According to r2SCAN, a free-standing [111] nanowire (d = 0.59 nm) of aluminum (Fm-3m, No. 225) (12 atoms/cell) (remark: partly reconstructed from the ideal cut) has an electronic DOS per atom at the Fermi energy (smearing applied, Fermi energy in the bandgap) of 0.0015 states/(eV atom). At the PBEsol level, atomic site-swapping disorder in CuAl (C2/m, No. 12) (chemical long-range order 0.90 on a scale from 0 for random to 1 for ordered) shows a Fermi-level DOS per atom of 0.21 states/(eV atom) and a per-atom energy increase over the pristine crystal of 0.031 eV per atom. At the RPBE on rescaled PBEsol geometries level, a free-standing 0.8 nm thick (110) film of CoAl (Pm-3m) (4 atomic layers, with 8.9 F atoms/nm² adsorbed in an ordered layer on the top face) shows a N(E_F) per atom of the conductor of 0.799 states/(eV atom). According to r2SCAN on PBEsol geometries, randomly distributed Si vacancies in dinickel silicide (Pnma, No. 62) (Si-site fraction 36%, overall site fraction 12.0/100) (remark: the lattice partly rebuilt itself on relaxing; not fully relaxed) has a Fermi-level DOS per atom of 0.66 states/(eV atom). At the LDA on PBEsol geometries level, Al randomly substituted for Zr in ZrAl (Cmcm, No. 63) (Zr-site fraction 12%, overall site fraction 6.2/100) shows a Fermi-level DOS per atom of 0.66 states/(eV atom). At the r2SCAN on PBEsol geometries level, H randomly substituted for N in hafnium mononitride (Fm-3m, No. 225) (N-site fraction 6%, overall site fraction 2.9/100) shows a Fermi-level DOS per atom of 0.30 states/(eV atom). According to r2SCAN, a free-standing 0.72 nm thick (100) film of NiAl (Pm-3m) (5 atomic layers, both faces Al-terminated, with 6.1 F atoms/nm² adsorbed in an ordered layer on the top face) has a N(E_F) per atom of the conductor of 0.315 states/(eV atom). At the PBEsol on rescaled r2SCAN geometries level, a self-supporting film (orientation (111), thickness 1.12 nm) of ruthenium aluminide (Pm-3m, No. 221) (thickness 13 atomic layers, two Al-terminated surfaces, plus an ordered top-side H adlayer, areal density 6.5 at./nm²) shows a N(E_F) per atom of the conductor of 0.975 states/(eV atom).